Calculated properties

amorphous Mg2Pr2O5/GaN interface / r²SCAN (remark: a learned potential made the glass) / dielectric film density: 5.057 g/cm³ / ε∞ of the gate dielectric: 3.679
amorphous Lu0.6Y0.4O1.5/GaN interface / r²SCAN (remark: a learned potential made the glass) / dielectric film density: 7.552 g/cm³ / ε∞ of the gate dielectric: 3.758
amorphous Sn0.6Al0.4O1.8/GaN interface / r²SCAN (remark: a learned potential made the glass) / dielectric film density: 5.011 g/cm³ / ε∞ of the gate dielectric: 3.485
amorphous Ba2In2O5 on 4H-SiC / r²SCAN (remark: a learned potential made the glass) / dielectric film density: 5.607 g/cm³ / ε∞ of the gate dielectric: 3.683
amorphous Y0.6Si0.4O1.7/SiGe interface / r²SCAN (remark: a learned potential made the glass; this method failed its lab check) / dielectric film density: 4.061 g/cm³ / ε∞ of the gate dielectric: 3.127
amorphous Mg0.9Er0.1O1.05/Si interface / r²SCAN (remark: a learned potential made the glass; this method failed its lab check) / dielectric film density: 3.809 g/cm³ / ε∞ of the gate dielectric: 3.050
amorphous La0.7Si0.3O1.65/Si interface / r²SCAN (remark: a learned potential made the glass; this method failed its lab check) / dielectric film density: 5.313 g/cm³ / ε∞ of the gate dielectric: 3.626
amorphous Si0.8Nd0.2O1.9/4H-SiC interface / r²SCAN (remark: a learned potential made the glass) / dielectric film density: 3.205 g/cm³ / ε∞ of the gate dielectric: 2.497
amorphous Lu0.6B0.4O1.5/GaN interface / r²SCAN (remark: a learned potential made the glass) / dielectric film density: 6.995 g/cm³ / ε∞ of the gate dielectric: 3.133
amorphous Hf0.7Mg0.3O1.24N0.31/SiGe interface / r²SCAN (remark: a learned potential made the glass; this method failed its lab check) / dielectric film density: 8.046 g/cm³ / ε∞ of the gate dielectric: 4.381
amorphous Si0.9P0.1O2.05/4H-SiC interface / r²SCAN (remark: a learned potential made the glass) / dielectric film density: 2.261 g/cm³ / ε∞ of the gate dielectric: 2.149
amorphous Ga0.7Ti0.3O1.65/InGaAs2 interface / r²SCAN (remark: a learned potential made the glass; this method failed its lab check) / dielectric film density: 4.317 g/cm³ / ε∞ of the gate dielectric: 3.647
amorphous Hf0.8Al0.2O1.16N0.5/InGaAs2 interface / r²SCAN (remark: a learned potential made the glass; this method failed its lab check) / dielectric film density: 8.576 g/cm³ / ε∞ of the gate dielectric: 4.804
amorphous Sr0.7La0.3O0.7N0.3 on monolayer WS2 / r²SCAN (remark: a learned potential made the glass; this method failed its lab check) / dielectric film density: 4.648 g/cm³ / ε∞ of the gate dielectric: 4.417
amorphous Mg0.8Sn0.2O1.2/GaN interface / r²SCAN (remark: a learned potential made the glass) / dielectric film density: 3.963 g/cm³ / ε∞ of the gate dielectric: 3.182
amorphous Si0.6Ho0.4O1.8/monolayer MoTe2 interface / r²SCAN (remark: a learned potential made the glass; this method failed its lab check) / dielectric film density: 4.749 g/cm³ / ε∞ of the gate dielectric: 2.756